compound, symmetry, theory, bulk modulus B [GPa]
Fe2Si (diiron silicide), "P-3m1, no. 164", DFT (r2SCAN), 241
NbRhPdCu, "I-4m2, no. 119", DFT (r2SCAN), 222
CaCu4Ag8, I4/mmm, DFT (r2SCAN), 101
La(CN2)F, "Cmcm, no. 63", DFT (r2SCAN), 105